DFT results

hybrid DFT (HSE06) gives CaNiSn (space group P4/nmm) a calculated bandgap of 0.0 eV. rev-vdW-DF2 gives ZrPd3 (space group #221) a calculated bandgap of 0.0 eV.